Simulation summary

Task: estimate the RPBE result for an ordered alloy with iridium at a site fraction x = 1/16 on the copper sublattice of copper [Fm-3m, no. 225] (neutral Cu15Ir cell of space group Im-3m, uniaxial tension along [110], other stress components relaxed).
Answer: σ_true at 1% tensile strain 1.25 GPa, σ_true at 2.5% tensile strain 2.72 GPa, σ_true at 5% tensile strain 4.29 GPa, σ_true at 6.2% tensile strain 4.67 GPa, σ_true at 7.5% tensile strain 4.81 GPa and σ_true at 8.8% tensile strain 4.68 GPa

Q: What does r²SCAN give for silicon(IV) oxide [P41212, no. 92] (α-cristobalite, uniaxial tension along [110], other stresses relaxed) (remark: the structure may change to another form before the highest stress; past the peak, where the crystal may have given way; past the first instability in r2SCAN)?
A: The σ_true at 55% tensile strain is 52.9 GPa.

Q: What does GGA-PBEsol give for gallium(III) antimonide [F-43m, no. 216] (tensile axis ∥ [221], all other σij = 0)?
A: The σ_true at 15% tensile strain is 8.62 GPa, the σ_true at 17.5% tensile strain is 8.93 GPa and the σ_true at 20% tensile strain is 8.87 GPa.

Task: estimate the RPBE result for ZnS [P63mc] (wurtzite structure, in tension along [0001], other stresses relaxed).
Answer: σ_true at 11% tensile strain 8.55 GPa, σ_true at 12.5% tensile strain 8.29 GPa and σ_true at 15% tensile strain 6.25 GPa

Q: What does r²SCAN give for carborundum [P63mc, no. 186] (6H, uniaxial tensile stress along [10-10])?
A: The σ_true at 1% tensile strain is 4.91 GPa, the σ_true at 2.5% tensile strain is 12.1 GPa, the σ_true at 5% tensile strain is 23.0 GPa, the σ_true at 7.5% tensile strain is 32.8 GPa, the σ_true at 10% tensile strain is 41.0 GPa and the σ_true at 12.5% tensile strain is 47.4 GPa.

Task: estimate the GGA-PBEsol result for titanium monoaluminide [P4/mmm, no. 123] (L10, [001] uniaxial tension superposed on 2 GPa hydrostatic tension, other stresses relaxed, stress and strain zeroed at the hydrostatic state) (remark: past the first instability in r2SCAN).
Answer: σ_true at 20% tensile strain 21.4 GPa, σ_true at 22.5% tensile strain 23.3 GPa, σ_true at 25% tensile strain 24.9 GPa, σ_true at 27.5% tensile strain 26.1 GPa, σ_true at 30% tensile strain 26.9 GPa and σ_true at 32.5% tensile strain 27.4 GPa

Task: estimate the GGA-PBEsol result for Al3Ni2 [P-3m1, no. 164] (D5_13, tensile loading in the [10-10] direction under uniaxial stress).
Answer: σ_true at 15% tensile strain 18.3 GPa, σ_true at 17.5% tensile strain 18.5 GPa, σ_true at 20% tensile strain 18.1 GPa and σ_true at 22.5% tensile strain 17.3 GPa

Q: What does r²SCAN give for platinum dialuminide [Fm-3m, no. 225] (CaF2-type, uniaxial tensile stress along [100] superimposed on a fixed hydrostatic pressure of 4 GPa, other stresses relaxed, stress and strain measured from the pressurized state) (remark: past the first instability in r2SCAN)?
A: The σ_true at 55% tensile strain is 43.2 GPa, the σ_true at 57.5% tensile strain is 43.1 GPa, the σ_true at 60% tensile strain is 42.8 GPa and the σ_true at 62.5% tensile strain is 42.1 GPa.

Task: estimate the GGA-PBEsol result for Si2N2O [Cmc21] (sinoite structure, axes c < b < a, in tension along [010], other stresses relaxed).
Answer: σ_true at 1% tensile strain 2.12 GPa, σ_true at 2.5% tensile strain 5.40 GPa, σ_true at 5% tensile strain 11.0 GPa, σ_true at 7.5% tensile strain 16.6 GPa, σ_true at 10% tensile strain 22.1 GPa and σ_true at 12.5% tensile strain 27.4 GPa

Task: estimate the RPBE result for boron monoarsenide [F-43m, no. 216] (relaxed [100] tensile loading at a fixed hydrostatic pressure of 8 GPa, with the pressurized crystal as the stress and strain reference).
Answer: σ_true at 1% tensile strain 2.61 GPa, σ_true at 2.5% tensile strain 6.53 GPa, σ_true at 5% tensile strain 13.1 GPa, σ_true at 7.5% tensile strain 19.5 GPa, σ_true at 10% tensile strain 25.8 GPa and σ_true at 12.5% tensile strain 31.7 GPa

Q: What does r²SCAN give for Rh2Si [Pnma] (Co2Si-type structure, axes b < a < c, in tension along [001], other stresses relaxed)?
A: The σ_true at 1% tensile strain is 1.56 GPa, the σ_true at 2.5% tensile strain is 3.75 GPa, the σ_true at 5% tensile strain is 7.08 GPa, the σ_true at 7.5% tensile strain is 9.56 GPa, the σ_true at 10% tensile strain is 10.8 GPa and the σ_true at 12.5% tensile strain is 11.0 GPa.

Task: estimate the RPBE result for an ordered alloy with beryllium at a site fraction x = 1/16 on the germanium sublattice of germanium [Fd-3m, no. 227] (R3m Ge15Be cell, zero net charge, [111] tensile loading, transverse and shear stresses relaxed).
Answer: σ_true at 1% tensile strain 1.08 GPa, σ_true at 2.5% tensile strain 2.44 GPa, σ_true at 5% tensile strain 4.56 GPa, σ_true at 7.5% tensile strain 6.53 GPa, σ_true at 10% tensile strain 8.21 GPa and σ_true at 12.5% tensile strain 9.74 GPa

Task: estimate the r²SCAN result for RuO2 [P42/mnm] (rutile-type structure, in tension along [110], other stresses relaxed) (remark: run without spin, though a magnetic state lies lower at the highest stress; past the first instability in r2SCAN).
Answer: σ_true at 5% tensile strain 19.8 GPa, σ_true at 6.2% tensile strain 23.5 GPa, σ_true at 7.5% tensile strain 26.5 GPa, σ_true at 8.8% tensile strain 28.3 GPa and σ_true at 9.4% tensile strain 28.4 GPa

Q: What does GGA-PBEsol give for ruthenium monosilicide [Pm-3m, no. 221] (constant hydrostatic P = −2 GPa, tension ∥ [111], other σij relaxed, σ and ε referenced to the state under P alone) (remark: past the first instability in r2SCAN)?
A: The σ_true at 37.5% tensile strain is 20.7 GPa, the σ_true at 40% tensile strain is 20.6 GPa and the σ_true at 42.5% tensile strain is 20.3 GPa.

Q: What does r²SCAN give for cobalt metal [P63/mmc, no. 194] (under uniaxial strain perpendicular to (10-10), in-plane lattice parameters fixed)?
A: The σ_true at 1.2% tensile strain is 3.93 GPa, the σ_true at 3% tensile strain is 9.52 GPa, the σ_true at 6% tensile strain is 17.0 GPa, the σ_true at 9% tensile strain is 21.6 GPa and the σ_true at 12% tensile strain is 24.3 GPa.

Task: estimate the RPBE result for an ordered alloy with N on 1 of 8 P sites in InP [F-43m] (neutral In8P7N cell of symmetry F-43m, in tension along [111], other stresses relaxed) (remark: the structure may change to another form before the highest stress).
Answer: σ_true at 8.4% tensile strain 4.88 GPa, σ_true at 10.9% tensile strain 5.68 GPa, σ_true at 13.4% tensile strain 6.59 GPa, σ_true at 15.9% tensile strain 7.19 GPa, σ_true at 17% tensile strain 7.30 GPa and σ_true at 18.4% tensile strain 7.15 GPa